## Ho$_{2}$SbO$_{2}$ (I4/mmm)
MACE-MPA-0 (machine-learned potential) results
lowest zone-center optical phonon frequency (negative if imaginary): 58.54 cm^-1

## CuAg$_{2}$FrSe$_{2}$ (C2/m), neutral Fr-site vacancy, 24-site supercell, all Δμ = 0 relative to the elemental phases
DFT-PBEsol results
E$_{form}$: 3.1 eV

## MoHfO$_{4}$ (I4$_{1}$/amd), (1 1 0) surface plane, slab thickness = 5.3 Å
DFT-HSE06 results
average nearest-neighbor distance ⟨d$_{NN}$⟩: 2.071 Å
separation of the film's two opposite outermost atomic planes: 3.505 Å
minimum atomic pair distance r$_{min}$: 2.016 Å

## Bi$_{2}$SmLi$_{3}$ (P$\bar{3}$m1)
DFT-HSE06 results
density of states N(E) averaged over approximately E$_{F}$ ± 0.2 eV: 0.538 states/eV per atom
electron spin polarization in an energy window around E$_{F}$: 47.66 %
largest local magnetic moment (spin contribution): 5.755 μB

## Al$_{2}$Ag$_{2}$Sr (I4/mmm), (1 0 0) surface plane, slab thickness = 6.5 Å
HISS results
calculated band-gap energy: 0.0 eV

## PdPtCa$_{2}$ (Fm$\bar{3}$m), (1 1 0) surface plane, slab thickness = 4.9 Å
DFT-HSE06 results
work function Φ: 3.0 eV

## ZrTiGe (P-62m)
DFT-PBEsol results
density of states N(E) averaged over approximately E$_{F}$ ± 0.2 eV: 0.638 states/eV per atom
modulus of rigidity (Hill average): 84.15 GPa
Young's modulus (Voigt–Reuss–Hill average): 210.9 GPa
C$_{11}$: 256.5 GPa
C$_{12}$: 78.31 GPa
C$_{13}$: 105.2 GPa

## MgY6Ru5 (C2/m), Pd substituting for Ru (site 3 of 3), 1 in 10
r2SCAN+rVV10 results
remark: doubtful: it includes the strain energy of another functional's geometry
energy of substitution: -1.4 eV

## HfCaSiO$_{5}$ (C2/c), Ge replacing Si, 1 in every 4 substituted
DFT-r2SCAN results
calculated largest energy gap near the Fermi level: 5.285 eV
calculated HOMO-LUMO energy gap ΔE$_{HL}$: 5.285 eV

## TiMn2S6 (P-3m1)
DFT (LDA) results
remark: doubtful: the moment doesn't fit the electron count, so bands are partly filled on this k-mesh
calculated HOMO-LUMO energy gap ΔE$_{HL}$: 0.000 eV

## Sn$_{4}$OF$_{6}$ (P2$_{1}$2$_{1}$2$_{1}$), (0 0 1) surface plane, slab thickness = 8.0 Å
HISS+SOC results
remark: doubtful: it includes the strain energy of another functional's geometry
surface energy: 0.1 J/m2

## ordered Ba$_{0.5}$Sr$_{0.5}$Mg$_{2}$ (F$\bar{4}$3m), neutral Mg-site vacancy, 24-site supercell, all Δμ = 0 relative to the elemental phases
DFT (LDA) results
remark: doubtful: it includes the strain energy of another functional's geometry
E$_{form}$: 1.2 eV

## ZrKF$_{5}$ (Immm), neutral O interstitial defect, 28-site supercell, all Δμ = 0 relative to the elemental phases
SevenNet-0 (machine-learned potential) results
E$_{form}$: 2.2 eV

## Sn5Ge11 (Pm)
r2SCAN+D3(BJ) results
calculated HOMO-LUMO energy gap ΔE$_{HL}$: 0.000 eV

## In$_{3}$AgPt$_{2}$Y$_{3}$ (P$\bar{6}$2m)
MACE-MPA-0 (machine-learned potential) results
volume per atom: 23 A^3/atom

## ZrSc$_{2}$MgO (P4/mmm), neutral Zr-site vacancy, 40 atoms/cell
DFT-PBEsol results
density of states N(E) averaged over approximately E$_{F}$ ± 0.4 eV: 0.705 states/eV per atom

## barium platinum oxide BaPtO3 (P63mc, no. 186)
DFT-PBEsol results
modulus of rigidity (Hill average): 28.26 GPa
Young's modulus (Voigt–Reuss–Hill average): 74.76 GPa
C$_{11}$: 110.3 GPa
C$_{12}$: 40.05 GPa
C$_{13}$: 29.90 GPa
C$_{33}$: 240.9 GPa

## SnNiSc (Pnma), (1 0 0) surface plane, slab thickness = 6.6 Å
DFT (LDA) results
work function Φ: 4.0 eV

## Bi$_{2}$Sr$_{2}$O$_{2}$Te$_{3}$ (C2/m), (0 1 0) surface plane, slab thickness = 6.4 Å
DFT-HSE06 results
work function Φ: 4.1 eV

## ordered Mn$_{2}$Ga$_{0.5}$Al$_{0.5}$ (Cmmm), (1 0 0) surface plane, slab thickness = 7.8 Å
DFT-r2SCAN results
remark: doubtful
calculated band-gap energy: 0.0 eV

## HfTi2Si3 (C2)
RPA@r2SCAN results
enthalpy of formation: -0.7 eV atom⁻¹

## Au$_{11}$PtSr (P$\bar{1}$), Cu replacing Au (next to 11 Au, 1 Pt and 1 Sr), 1 in every 22 substituted
PET-OMat-S (machine-learned potential) results
energy of substitution: 0.2 eV

## Ag2Cu7 (I4/mmm), (110) surface, 5.8 Å film
DFT-PBEsol results
work function Φ: 4.7 eV

## BiLa$_{4}$As$_{2}$ (P2$_{1}$/m), Pb replacing As, 1 in every 8 substituted
DFT-PBEsol results
density of states N(E) averaged over approximately E$_{F}$ ± 0.4 eV: 0.763 states/eV per atom